DFT results

Compound & Symmetry & Case & experiment & Theory & Result \\
\hline
Zr2Br3Cl3 & P-62m, no. 189 & T = 300 K & - & r²SCAN+rVV10 & lattice thermal conductivity 2.2 W/(m K); isotopically pure lattice thermal conductivity 2.2 W/(m K); lattice thermal conductivity in 100 nm grains 1.8 W/(m K); lattice thermal diffusivity 1.6 mm²/s; isochoric heat capacity 1.35 MJ/(m³ K); heat capacity weighted anharmonic linewidth percent of frequency 2.9 \\
CaAlF5 (calcium pentafluoroaluminate) & P21/c, no. 14 & T = 300 K & - & r²SCAN & lattice thermal conductivity 2.7 W/(m K); isotopically pure lattice thermal conductivity 2.7 W/(m K); lattice thermal conductivity in 100 nm grains 2.3 W/(m K); lattice thermal diffusivity 1.0 mm²/s; isochoric heat capacity 2.57 MJ/(m³ K); heat capacity weighted anharmonic linewidth percent of frequency 3.8 \\
Ca3P4 & Fdd2, no. 43 & T = 600 K & - & r²SCAN & lattice thermal conductivity (a) 1.9 W/(m K); lattice thermal conductivity (b) 1.7 W/(m K); lattice thermal conductivity (c) 1.8 W/(m K) \\
Bi2Te3 (bismuth telluride) & P-3m1, no. 164 & T = 300 K & Bi2Te3 (R-3m): thermal conductivity = 1.45 W/(m K) (in the basal plane, lattice part); Bi2Te3 (rhombohedral, R-3m): thermal conductivity = 0.7 W/(m K) (along c, approximate value) & r²SCAN+rVV10 & lattice thermal conductivity (a) 2.6 W/(m K); lattice thermal conductivity (b) 2.6 W/(m K); lattice thermal conductivity (c) 0.70 W/(m K) \\